Computed values

Calculations on the band of the symmetric N-H stretch of weakly hydrogen-bonded NH2 bonded to Si (7 modes per cell) at the reacting site before the step N-H* + MoCl5 → N-MoCl4* + HCl on β-Si₃N₄(0001) surface terminated with 6.0 NH₂ and 6.0 NH per nm² (cell area 1.5 nm²) with PBEsol (remark: not checked against measurements; rough, from few k-points) yield an IR intensity per cell summed over both in-plane directions of 1700 km/mol.
With PBEsol, we obtain for the band of the bend of SiH bonded to three Si (4 modes per cell) at the reacting site before the step SiH2Cl2(g) → SiHCl2* + H* (at two bonded surface atoms (bare Si and bare Si)) on otherwise hydrogen-covered silicon (110) face (cell area 1.3 nm²) (remark: not checked against measurements) a surface-normal component of the infrared intensity per cell of 1.6 km/mol.
With r²SCAN+rVV10, we obtain for the band of the symmetric C-H stretch of CH3 bonded to N (4 modes per cell) at the reacting site before the step O-Hf(C5H5)(NMe2)2* → O-HfH(C5H5)(NMe2)* + MeN=CH2 (earlier: HfCp(NMe2)3 binds at O-H and loses NMe2 as HNMe2) on hydroxylated α-cristobalite SiO₂(101) (single silanols, 4.9 OH/nm²) (cell area 1.6 nm²) (remark: not checked against measurements) a surface-normal component of the infrared intensity per cell of 41 km/mol.